Q: What does r2SCAN give for monoclinic NaLu(SO4)2 [P21/m, monoclinic]?
A: The calculated least direct gap is 6.74 eV.

Q: What does r2SCAN+U+rVV10 give for triclinic TlIn2TiI6 [P1, triclinic]?
A: The calculated least direct gap is 1.23 eV and the calculated band gap with spin-orbit coupling is 1.06 eV.

Task: estimate the HSE06 result for VIrCuGa [F-43m].
Answer: calculated least direct gap 1.12 eV, calculated band gap with spin-orbit coupling 0.77 eV and calculated least direct gap with spin-orbit coupling 0.97 eV

Q: What does HSE06 give for TlAuCl4 [C2/c]?
A: The calculated least direct gap is 2.46 eV, the calculated band gap with spin-orbit coupling is 2.50 eV and the calculated least direct gap with spin-orbit coupling is 2.50 eV.

Q: What does HSE06 give for rhombohedral RbCr(CO3)2 [R-3, rhombohedral]?
A: The calculated least direct gap is 4.77 eV.

Q: What does r2SCAN+rVV10 give for hexagonal LaInS2 [P63/mmc, hexagonal]?
A: The calculated least direct gap is 2.01 eV.

Q: What does HSE06 give for cubic PbTiO3?
A: The calculated least direct gap is 2.75 eV, the calculated band gap with spin-orbit coupling is 2.69 eV and the calculated least direct gap with spin-orbit coupling is 2.72 eV.

Q: What does HSE06 give for orthorhombic Na3PaO4 [Fmmm, orthorhombic]?
A: The calculated least direct gap is 5.12 eV, the calculated band gap with spin-orbit coupling is 4.81 eV and the calculated least direct gap with spin-orbit coupling is 4.81 eV.

Task: estimate the GW (G₀W₀@r2SCAN) result for tetragonal RuGa3 [P42/mnm, tetragonal].
Answer: calculated least direct gap 1.12 eV, quasiparticle weight at valence top 0.77, quasiparticle weight at conduction bottom 0.77, calculated band gap with spin-orbit coupling 0.80 eV and calculated least direct gap with spin-orbit coupling 1.13 eV

Q: What does HSE06 give for monoclinic Rb2Na2ThTe4 [C2/m, monoclinic]?
A: The calculated least direct gap is 2.09 eV, the calculated band gap with spin-orbit coupling is 1.93 eV and the calculated least direct gap with spin-orbit coupling is 1.93 eV.

Q: What does HSE06 give for tetragonal K3Ta(O2)4 [I-42m, tetragonal]?
A: The calculated least direct gap is 5.60 eV, the calculated band gap with spin-orbit coupling is 5.46 eV and the calculated least direct gap with spin-orbit coupling is 5.60 eV.

Q: What does HSE06 give for orthorhombic Rb2MnCrS4 [Fddd, orthorhombic]?
A: The calculated least direct gap is 1.93 eV.

Task: estimate the HSE06 result for C10H8Br2CuN2 [C2/c].
Answer: calculated least direct gap 2.90 eV

Q: What does HSE06 give for orthorhombic NaLaP2O7 [Pnma, orthorhombic]?
A: The calculated least direct gap is 7.14 eV and the calculated band gap with spin-orbit coupling is 7.11 eV.

Task: estimate the HSE06 result for RbPuSnCl6 [P312].
Answer: calculated least direct gap 3.44 eV

Task: estimate the r2SCAN result for trigonal Rb3YNb2O8 [P-3m1, trigonal].
Answer: calculated least direct gap 4.96 eV